Simulation summary

HSE06 ΔSCF on r²SCAN+rVV10 geometries run on hydroxylated monoclinic HfO2(-111) slab carrying 2.3 terminal OH groups, 2.3 bridging OH groups and 2.3 H2O molecules per square nanometer of surface, Hf atom (bonded to 4 Cl, and to 2 O of the surface) of intact adsorbed HfCl4, adsorbed at an areal density of 0.76/nm² (remark: its lab check passed, but had no case like this; its calibration, in a metal, may not carry over; a bond of the surface opens; less sure for a transition metal in a compound) finished: Hf 4f7/2 BE (vs. E_vac of the adsorbate-free surface, one-point calibration to experiment) = 21.98 eV